DFT results

crystal & theory & remark & result \\
\hline
melt-quenched amorphous GeAsSe (atomic ratio Ge:As:Se = 44:24:32) & r²SCAN+rVV10 & a learned potential made the glass & mass density ρm 4.851 g/cm³; Young's modulus of elasticity 38.5 GPa; ⟨CN⟩ 3.14; average bond length 2.463 Å; energy of formation -0.0348 eV per atom \\
a-Si–La–Ca–Li–O (25.5 at.% Si, 4.4 at.% La, 3.7 at.% Ca, 3.3 at.% Li and 63 at.% O) & r²SCAN+rVV10 & a learned potential made the glass & mass density ρm 2.988 g/cm³; Young's modulus of elasticity 70.5 GPa; mean cation coordination number 4.49; average bond length 1.909 Å; energy of formation -3.08 eV per atom \\
amorphous Si89Ca11 oxynitride with 52% N & r²SCAN with HSE06's shift & a learned potential made the glass & calculated Tauc gap energy ET 5.04 eV; real part of the refractive index at 633 nm 1.811 \\
amorphous Zn64Sn36 oxide & r2SCAN & a learned potential made the glass & static relative permittivity 14.8 \\
amorphous In70Al16Ga14 oxide & r2SCAN & a learned potential made the glass & static relative permittivity 15.0 \\
melt-quenched amorphous Ga15Sn12.4In10.1O62.5 & r²SCAN+rVV10 & a learned potential made the glass & mass density ρm 6.197 g/cm³; Young's modulus of elasticity 125 GPa; mean cation coordination number 5.37; average bond length 2.033 Å; energy of formation -1.86 eV per atom \\
melt-quenched amorphous Si–O–N (35.2 at.% Si, 53.8 at.% O and 11 at.% N) & r²SCAN+rVV10 & a learned potential made the glass & mass density ρm 2.413 g/cm³; Young's modulus of elasticity 99.0 GPa; mean cation coordination number 3.98; average bond length 1.646 Å; energy of formation -2.57 eV per atom \\
melt-quenched amorphous Zr22.7Al9.4Ge2.8O65.1 & r²SCAN+rVV10 & a learned potential made the glass & mass density ρm 4.937 g/cm³; Young's modulus of elasticity 137 GPa; mean cation coordination number 5.86; average bond length 2.046 Å; energy of formation -3.38 eV per atom \\
amorphous Sb22Si19Ge12Te47 & r²SCAN with HSE06's shift & a learned potential made the glass & real part of the refractive index at 1550 nm 4.299 \\
melt-quenched amorphous GeAsTeSe (atomic ratio Ge:As:Te:Se = 18:12:46.9:23.1) & r²SCAN+D3 & a learned potential made the glass & ΔEf 0.00392 eV per atom \\
amorphous Zn50In38Sn12 oxide & r2SCAN & a learned potential made the glass & static relative permittivity 15.3 \\
amorphous Ge11Si5Te84 & r²SCAN+rVV10 & a learned potential made the glass & mass density ρm 5.352 g/cm³; Young's modulus of elasticity 17.8 GPa; ⟨CN⟩ 2.42; average bond length 2.709 Å; energy of formation 0.0779 eV per atom \\